Simulation summary

| Compound | Space group | System | Method | Remark | Result |
|---|---|---|---|---|---|
| Ge3Se4O2 | P1 | +2.4% biaxial strain in the (010) plane, other dimensions held | PBEsol | - | static permittivity 13.3 |
| Y2SiBr2 | R-3m | - | rVV10 | - | volume 28.7 Å³/atom |
| W2CrSi2C5 | P3m1 | on the lattice of W2HfSi2C5 | BLYP | - | density of states within about 0.2 eV of the Fermi level 0.648 states/eV per atom; largest spin moment on one atom 0.000 μB |
| CsClF6 | R-3 | - | LDA | - | volume 15.3 Å³/atom |
| Cu2GeS2Se | Imm2 | +0.5% (001) biaxial strain | r²SCAN | - | volume 19.4 Å³/atom |
| LuHfTaO6 | P42nm | - | HSE06 | - | computed smallest direct gap 5.247 eV |
| NiCo5 | P2/m | - | PBEsol | - | lowest optical phonon at the zone centre (negative if imaginary) 129.1 cm⁻¹ |
| RbLiZnF6 | P312 | ε_[0001] = +1.5%, uniaxial | r²SCAN | - | lattice constant a 5.106 Å; lattice constant c 6.185 Å; density 3.232 g/cm³; mean distance to the nearest neighbour 1.997 Å; shortest distance from Zn to its first shell of neighbours 1.886 Å; longest distance from Zn to its first shell of neighbours 1.886 Å |
| MgHgZnS3 | Cm | - | r²SCAN | - | lowest optical phonon at the zone centre (negative if imaginary) 41.59 cm⁻¹ |
| ordered Mg0.75Cd0.125Zn0.125 | I4/mmm | - | PBEsol | - | volume 20.8 Å³/atom |
| BaPtZnIn | Cm | - | SG4 | - | volume 25.8 Å³/atom |
| Sc2HfN3 | P-3m1 | - | PBEsol+SOC | doubtful: it includes the strain energy of another functional's geometry | energy of formation -2.12 eV/atom |
| AgScSnS4 | Imma | - | PBEsol | - | lowest optical phonon at the zone centre (negative if imaginary) 52.59 cm⁻¹ |
| Co3PtN | Pm-3m | - | r²SCAN | - | density 11.77 g/cm³; mean distance to the nearest neighbour 2.052 Å; lattice constant a 3.790 Å; mean distance from the Pt site to its 12 nearest neighbours 2.680 Å |
| Sc6Al2CN | Fm-3m | -1.2% uniaxial strain along [111] | WC | - | computed band gap 0.00 eV |
| ordered Hf1.5Ti0.5Pd | P4mm | - | LDA | - | energy of formation -0.51 eV/atom |